Simulation summary

| Formula | Space group | Theory | Result |
|---|---|---|---|
| Ca3SnSe4 | Pm-3m | r2SCAN+rVV10 | mass density 4.42 g/cm^3; decomposition energy (negative if stable) 14 meV atom⁻¹; energy of cohesion 4.47 eV atom⁻¹ |
| InGaS₂ | Pmn2₁ | r2SCAN+rVV10 | mass density 4.70 g/cm^3; energy of cohesion 3.65 eV atom⁻¹ |
| CsLiB₂C₁₄ | Amm2 | DFT-PBEsol | mass density 2.54 g/cm^3; decomposition energy (negative if stable) 26 meV atom⁻¹; DOS(EF) 0.01 per eV per atom |
| Mn₈Ga₂Al₇Sn | P4/nmm | DFT-r2SCAN | mass density 5.46 g/cm^3; decomposition energy (negative if stable) 58 meV atom⁻¹; energy of cohesion 3.55 eV atom⁻¹; DOS(EF) 0.38 per eV per atom |
| V₄Mn₅Co | C2/m | DFT-r2SCAN | mass density 6.92 g/cm^3; decomposition energy (negative if stable) 7 meV atom⁻¹; energy of cohesion 4.17 eV atom⁻¹; DOS(EF) 0.50 per eV per atom |
| Hf2Nb5C5 | P-1 | DFT-r2SCAN | mass density 9.17 g/cm^3; decomposition energy (negative if stable) 42 meV atom⁻¹; energy of cohesion 7.65 eV atom⁻¹; DOS(EF) 0.42 per eV per atom |
| LiY₄AlSi₂ | Pmm2 | DFT-r2SCAN | mass density 3.92 g/cm^3; decomposition energy (negative if stable) 151 meV atom⁻¹; energy of cohesion 4.36 eV atom⁻¹; DOS(EF) 0.54 per eV per atom |
| RaBa₂₃Bi₁₅O₆₀(NO₄) | R3m | DFT-PBEsol | mass density 6.76 g/cm^3; decomposition energy (negative if stable) 132 meV atom⁻¹ |